Crystal; Symmetry; System; Method; Remark; Result
KLi7O4; P-43m; -; GGA-PBE; -; "frequency of the lowest Γ-point optical mode (negative values denote imaginary frequencies) -133.6 cm^-1; ε_∞ (isotropic average) 3.118; polarization-averaged long-wavelength refractive index 1.766; birefringence (n_e − n_o) 0.000"
ZnSiN₂; R3m, #160; -; GGA-PBEsol; -; frequency of the lowest Γ-point optical mode (negative values denote imaginary frequencies) 160.3 cm^-1
InGaCdO₄; R3m, #160; using the InGaZnO₄ cell parameters; CHGNet 0.3.0 (machine-learned potential); -; frequency of the lowest Γ-point optical mode (negative values denote imaginary frequencies) 43.88 cm^-1
CuAu-ordered InGaSb2; P-4m2; -; DFT-LDA; -; frequency of the lowest Γ-point optical mode (negative values denote imaginary frequencies) 43.05 cm^-1
GaAlAsSb; R3m, #160; -; PET-OMat-S+D3(BJ) (machine-learned potential); -; frequency of the lowest Γ-point optical mode (negative values denote imaginary frequencies) 46.26 cm^-1
GaInAsBi; R3m, #160; using the GaInAsSb cell parameters; GGA-PBE; -; frequency of the lowest Γ-point optical mode (negative values denote imaginary frequencies) 31.05 cm^-1
wurtzite SiGe; P6₃mc, #186; -; GFN1-xTB (tight binding); -; frequency of the lowest Γ-point optical mode (negative values denote imaginary frequencies) 62.25 cm^-1
Cu₂InGaO₄; C2/m, #12; at 5 GPa; MACE-MPA-0 (machine-learned potential); -; frequency of the lowest Γ-point optical mode (negative values denote imaginary frequencies) 84.16 cm^-1
SnSe; P4/nmm, #129; -; rev-vdW-DF2; doubtful; frequency of the lowest Γ-point optical mode (negative values denote imaginary frequencies) 51.38 cm^-1
Li₂AgSn; Fm3̄m, #225; -; DFT-LDA; -; frequency of the lowest Γ-point optical mode (negative values denote imaginary frequencies) 88.41 cm^-1
moncheite (PtTe₂); -; -; GGA-PBEsol; -; frequency of the lowest Γ-point optical mode (negative values denote imaginary frequencies) 108.4 cm^-1
L12 MgAg₃; -; under biaxial strain of +1.5% in the (001) plane, other dimensions fixed; optB88-vdW; -; frequency of the lowest Γ-point optical mode (negative values denote imaginary frequencies) 94.36 cm^-1
SrBa2F6; P-3m1; -; SevenNet-l3i5 (machine-learned potential); -; frequency of the lowest Γ-point optical mode (negative values denote imaginary frequencies) 57.91 cm^-1
Ga₄Te₃S; P3m1, #156; -; PBE+D3; -; frequency of the lowest Γ-point optical mode (negative values denote imaginary frequencies) 17.22 cm^-1
Mn₂FeNi₉; P4/mmm, #123; -; SevenNet-0 (machine-learned potential); -; frequency of the lowest Γ-point optical mode (negative values denote imaginary frequencies) 87.69 cm^-1
α-Rh₂O₃; -; biaxially strained by +1.6% in the (0001) plane; SevenNet-0+D3(BJ) (machine-learned potential); -; frequency of the lowest Γ-point optical mode (negative values denote imaginary frequencies) 115.8 cm^-1